Simulation summary

When an O vacancy with added F near the interface of SiO2 on the polar faces of 4H-SiC (model 3) (0.8 Å deep in amorphous SiO2 measured from interface 1, SiO2 on the (0001) Si face of 4H-SiC) is calculated with HSE06 (remark: one site in one model; the passivant doesn't stay bonded at the defect; not checked against measurements), the passivation reaction energy (negative if exothermic) exchanging atoms with F2 molecules (Fermi level at mid-gap of 4H-SiC) is -3.51 eV and the passivation reaction energy (negative if exothermic) from HF, releasing 1/2 H2 (Fermi level at mid-gap of 4H-SiC) is -0.60 eV.
We ran HSE06 on a near-interface V_O–F defect in the m-HfO2(001)/a-SiO2 stack (within monoclinic HfO2, 0.5 Å away from interface no. 2) (remark: one site in one model; includes a wider rearrangement of the stack; not checked against measurements) and found that its passivation reaction energy (negative if exothermic) exchanging atoms with F2 molecules (Fermi level at mid-gap of monoclinic HfO2) is -5.18 eV and its passivation reaction energy (negative if exothermic) from HF, releasing 1/2 H2 (Fermi level at mid-gap of monoclinic HfO2) is -2.27 eV.
When a V_O–F complex near the interface of SiO2 with Si(001), model 2 (in the silicon, 0.8 Å away from interface 1) is calculated with HSE06 (remark: one site in one model; not checked against measurements), the passivation reaction energy (negative if exothermic) exchanging atoms with F2 molecules (Fermi level at mid-gap of Si) is -3.17 eV and the passivation reaction energy (negative if exothermic) from HF, releasing 1/2 H2 (Fermi level at mid-gap of Si) is -0.27 eV.
When Al replacing Ga, plus added F, near the interface of an amorphous HfO2 layer on amorphous InGaZnO4 (6.4 Å into the a-InGaZnO4 from interface 1) is calculated with HISS (remark: one site in one model; not checked against measurements), the passivation reaction energy (negative if exothermic) exchanging atoms with F2 molecules (Fermi level at mid-gap of amorphous InGaZnO4) is -1.65 eV and the passivation reaction energy (negative if exothermic) from HF, releasing 1/2 H2 (Fermi level at mid-gap of amorphous InGaZnO4) is 1.39 eV.